Simulation summary

FeMn3B3C in #6 by r²SCAN → density of states within about 0.4 eV of the Fermi energy 0.366 states/eV per atom, spin polarization near the Fermi level 5.96 %, shear modulus (VRH average) 162.0 GPa, aggregate Young's modulus Y (VRH) 388.8 GPa, largest local spin magnetic moment μ_spin 2.757 μ_B, ν_VRH 0.200
InNb4C2P in #187, Cl on the P site (Cl_P), 1 out of 4 by SOGGA → density of states within about 0.4 eV of the Fermi energy 0.402 states/eV per atom
MoW2NbB4 in #38, neutral B-site vacancy (V_B) (site 1 of 3), calculated in a cell of 24 atoms by MS-PBEl (remark: doubtful: the average over energy may be far from the value at the Fermi level itself, and can even change the other way) → density of states within about 0.4 eV of the Fermi energy 0.384 states/eV per atom
Co5RhRu2 in #156, Ni on the Co site (Ni_Co) (next to 12 Co), 20% Ni doping by HSE → density of states within about 0.4 eV of the Fermi energy 0.509 states/eV per atom, spin polarization near the Fermi level -27.96 %, total spin moment per cell 11.7 μ_B, largest local spin magnetic moment μ_spin 2.256 μ_B
MoNb2ZrN4 in #156 by AM05 → density of states within about 0.4 eV of the Fermi energy 0.371 states/eV per atom
WCoSrBaO6 in #216 by OFR2 (remark: not the ground state) → density of states within about 0.4 eV of the Fermi energy 0.344 states/eV per atom, spin polarization near the Fermi level -92.14 %, largest local spin magnetic moment μ_spin 2.602 μ_B
Ta2RhC in R-3m, Mo substituting for Ta, 1 in 14 by r²SCAN → density of states within about 0.4 eV of the Fermi energy 0.519 states/eV per atom
In4La5Sr in #123, Ga on the In site (Ga_In) (site 2 of 2), 1 out of 16 by GGA-PBEsol → density of states within about 0.4 eV of the Fermi energy 1.052 states/eV per atom
Al4NiRh2Ru in #99, neutral Al-site vacancy (V_Al) (next to 6 Al, 4 Rh and 4 Ru), calculated in a cell of 32 atoms by r2SCAN+SOC → density of states within about 0.4 eV of the Fermi energy 0.392 states/eV per atom
GaCuPt2 in #139 by rMS-RPBEl → density of states within about 0.4 eV of the Fermi energy 0.265 states/eV per atom
SnSi3 in #12 by GGA-PBEsol → density of states within about 0.4 eV of the Fermi energy 0.200 states/eV per atom
YRuPO in P4/nmm, neutral O vacancy, 32-atom cell by N12 → density of states within about 0.4 eV of the Fermi energy 0.281 states/eV per atom
Al2IrRu3Ti2 in #123, neutral Ti on the Ru site (Ti_Ru) (next to 8 Ti), calculated in a cell of 32 atoms by r²SCAN → density of states within about 0.4 eV of the Fermi energy 0.437 states/eV per atom
Cu3Ni3Co4 in #156, Pt on the Ni site (Pt_Ni) (site 1 of 3), 16.7% Pt doping by DFT-LDA → density of states within about 0.4 eV of the Fermi energy 1.037 states/eV per atom, spin polarization near the Fermi level -53.76 %, total spin moment per cell 15.52 μ_B, largest local spin magnetic moment μ_spin 1.653 μ_B
TiMnAgS4 in #74, Zr on the Ti site (Zr_Ti), 1 out of 4 by r²SCAN → density of states within about 0.4 eV of the Fermi energy 0.316 states/eV per atom, total spin moment per cell 0.000 μ_B, largest local spin magnetic moment μ_spin 3.595 μ_B
Al6TaTi5 in #65, Zr on the Ti site (Zr_Ti) (next to 8 Al, 1 Ta and 3 Ti), 1 out of 15 by optB88-vdW → density of states within about 0.4 eV of the Fermi energy 0.776 states/eV per atom
AlGaAg6 in #123 by GGA-PBEsol → density of states within about 0.4 eV of the Fermi energy 0.290 states/eV per atom
SrRh2SiAs in I4mm, neutral Si vacancy, 25-atom cell by r2SCAN+SOC → density of states within about 0.4 eV of the Fermi energy 0.427 states/eV per atom
ZnCu3Ca4 in #25, neutral C interstitial (C_i), calculated in a cell of 32 atoms by GGA-PBEsol → density of states within about 0.4 eV of the Fermi energy 0.578 states/eV per atom
InZr7 in #225 by GGA-PBEsol → density of states within about 0.4 eV of the Fermi energy 1.371 states/eV per atom
BaAu2AlSn in P4/nmm by r2SCAN+SOC → density of states within about 0.4 eV of the Fermi energy 0.434 states/eV per atom
Mo13Nb2Ta in #123 by HISS (remark: doubtful) → density of states within about 0.4 eV of the Fermi energy 0.336 states/eV per atom
AuPtSr2N in #123, neutral Au interstitial (Au_i), calculated in a cell of 30 atoms by HSE → density of states within about 0.4 eV of the Fermi energy 0.344 states/eV per atom
L12 titanium trialuminide in #221, Na on the Ti site (Na_Ti), 1 out of 8 by GGA-PBEsol → density of states within about 0.4 eV of the Fermi energy 0.492 states/eV per atom